The V_{S}⁰ defect in 1T-PtS2 was studied in r2SCAN+rVV10 with the RPA's correction, where its RPA-corrected E_f(V_S) equals 2.15 eV.
The V_{S}⁰ defect in Cs2Pd3S4 in Fmmm was studied in r2SCAN with the RPA's correction, where its RPA-corrected E_f(V_S) equals 2.46 eV.